Computed values

Q: What does r²SCAN give for AlRu₂Y₂ (Cmmm)?
A: The magnetic moment is 0.0 Bohr magnetons per atom.

Q: What does r2SCAN+D4 give for Pt₂TeSeS₂ (Pmc2₁)?
A: The mean atomic volume is 22 Å³ per atom.